Task: estimate the PBEsol result for diffusion of the Si self-interstitial along the coincidence interface of tetragonal WSi2(110) with Ti-terminated TiN(111) (4:9 heterointerface supercell, azimuthal angle 0.2°, misfit strain of 1.2% and 0.4% accommodated in TiN) (remark: the same calculation in r2SCAN missed its lab check; an idealized interface).
Answer: migration barrier in the easiest direction minus the bulk's, plus the segregation energy -2.16 eV

Task: estimate the r2SCAN+rVV10 result for InMe3 adsorbed on Si(111), with one OH on each top Si atom (coverage 0.87 per nm², intact) (remark: an idealized termination; at best metastable, as a reacted form is lower in r2SCAN+rVV10).
Answer: deformation energy of the surface 0.15 eV, deformation energy of the adsorbate 0.08 eV, interaction energy of the deformed adsorbate and surface -1.05 eV and nonlocal dispersion term of the adsorption energy -0.31 eV

Q: What does ωB97M-V//r2SCAN+rVV10 give for the reaction O-H* + SiMe3(OEt) → O-SiMe3* + EtOH (first ligand exchange) on hydroxylated α-Al2O3(0001), with 15.3 bridging OH per nm² (1.37 nm² cell) (remark: r2SCAN+rVV10 missed its lab check on barriers; the path ends above the lowest product, and the step's own rise may be far lower)?
A: The overall barrier (largest rise from any state to a later one, desorption included) is 2.37 eV.

Q: What does harmonic transition-state theory on RPBE//rev-vdW-DF2 give for the elementary step CH3CO* + * → CH3C* + O* on Ir(100)?
A: The log10 of the forward rate constant in s⁻¹ (200 °C) is 7.5, the log10 of the forward rate constant in s⁻¹ (300 °C) is 8.5, the log10 of the forward rate constant in s⁻¹ (400 °C) is 9.2 and the log10 of the backward rate constant in s⁻¹ (300 °C, per site at unit coverages) is 6.1.

Q: What does optB88-vdW//rev-vdW-DF2 give for MoCl4* on tetragonal MoSi2(110) (Mo/Si termination) (remark: the same calculation in rev-vdW-DF2 missed its lab check)?
A: The adsorption energy (negative if bound) is -4.99 eV and the formation energy (against Mo(s), HCl(g) and H2(g)) is -5.79 eV.

Task: estimate the rev-vdW-DF2 result for *PtF2 + *H → *PtF + *HF on Pt(111) (remark: this method puts whole depositions too far uphill).
Answer: reaction energy (each species adsorbed separately) -0.50 eV

Task: estimate the r2SCAN+rVV10 result for a lone cobalt adatom on a pseudomorphic Re monolayer film on Ru(0001) (remark: not checked against measurements; the added element's arrangement is assumed).
Answer: hopping diffusion barrier in the easiest direction 0.208 eV

Task: estimate the PBEsol ΔSCF on r2SCAN geometries result for a complex of Al incorporated on the Sc sublattice and interstitial H in cubic Sc2O3 (charge +1, on the Sc site with 6 O at 2.12 Å, atom: Al with 6 O at 1.88 to 2.06 Å, part of the defect) (remark: such values missed their lab check, which had only other elements).
Answer: core-level Al 2p binding-energy shift (relative to Al on Sc's site at charge 0) 0.30 eV